1. ordered Hg0.25Mg0.75S0.5Se0.5 in Pmm2, No. 25: DFT-PBEsol E_form -1.03 eV per atom
2. ordered AlSeBr0.25Cl0.25I0.5 in P1, No. 1: SG4 (remark: doubtful: it includes the strain energy of another functional's geometry) E_form -0.89 eV per atom
3. TiRu3RhAl3 in Amm2: rSCAN (remark: doubtful: it includes the strain energy of another functional's geometry) E_form -0.89 eV per atom
4. NiPd3Zn4As4 in P-43m: DFT-HSE06 E_form -0.38 eV per atom
5. ZnIn2SnN4 in I-4, No. 82: DFT-PBEsol E_form -0.01 eV per atom
6. Sc2CF2 in P-3m1, No. 164: r²SCAN+SOC E_form -2.74 eV per atom
7. Cd3HgZn3Te7 in R3m, No. 160: DFT-PBEsol E_form -0.34 eV per atom
8. Ag2ZnGeS4 in I-42m: DFT-HSE06 E_form -0.47 eV per atom [observed: Ag2ZnGeS4 (phase not stated): formation enthalpy = -449.2 kJ/mol (298 K)]
9. TaTi3Si2Ge2 in Pmmm, No. 47: DFT-HSE06 (remark: doubtful: it includes the strain energy of another functional's geometry) E_form -0.45 eV per atom
10. ordered HfS1.25Te0.75 in P3m1, No. 156: DFT-HSE06 (remark: doubtful: it includes the strain energy of another functional's geometry) E_form -1.44 eV per atom
11. MnP-type IrSi in Pnma: optB88-vdW (remark: doubtful: it includes the strain energy of another functional's geometry) E_form -0.59 eV per atom [observed: formation enthalpy = -134 kJ/mol (298 K)]
12. MgCu2-type BaPd2: OFR2 E_form -0.62 eV per atom
13. MgY2ScN in P4/mmm, No. 123: DFT-r2SCAN E_form -0.88 eV per atom
14. In2Ga3BP6 in Pmm2: DFT-r2SCAN E_form -0.29 eV per atom
15. TiTaWMo in Pm, No. 6: r²SCAN+rVV10 E_form -0.06 eV per atom
16. InAuNiSn in P3m1, No. 156: DFT-PBEsol E_form -0.24 eV per atom
17. InSn2Sb in R3m, No. 160: DFT-r2SCAN E_form 0.12 eV per atom
18. RbCu3TeSe in P3m1, No. 156: rSCAN E_form -0.41 eV per atom
19. RuCuP in F-43m, No. 216: DFT-PBEsol E_form -0.28 eV per atom
20. ordered Cs0.5Rb0.5S in Imm2, No. 44: GAM E_form -0.84 eV per atom
21. Sc2TiO in Cmmm, No. 65: DFT-PBEsol E_form -1.45 eV per atom
22. RbAuI2 in P63/mmc: DFT-r2SCAN E_form -0.96 eV per atom
23. In6P3AsSb2 in P3m1: DFT-r2SCAN E_form -0.28 eV per atom
24. Ga2S2Se in I41md, No. 109: revTPSS (remark: doubtful: it includes the strain energy of another functional's geometry) E_form -0.66 eV per atom
25. ordered Hg0.5Zn0.5Se in Cm, No. 8: DFT-r2SCAN E_form -0.54 eV per atom
26. Ba3Lu4O9 in R-3: SCAN+rVV10 (remark: doubtful: it includes the strain energy of another functional's geometry) E_form -3.59 eV per atom
27. Sc2InN in P63/mmc, No. 194: DFT-r2SCAN E_form -1.35 eV per atom
28. Hf5Te in C2/m, No. 12: DFT (LDA) (remark: doubtful: it includes the strain energy of another functional's geometry) E_form -0.14 eV per atom
29. Ni3Ga2Al in P4/mmm, No. 123: SCAN E_form -0.52 eV per atom
30. Zr3In2Zn in P4/mmm: DFT-HSE06 E_form -0.35 eV per atom
31. ScNiSn in P63mc, No. 186: PET-OMat-S (machine-learned potential) E_form -0.63 eV per atom
32. CsVOBr3Cl in P1: r²SCAN+rVV10 E_form -1.77 eV per atom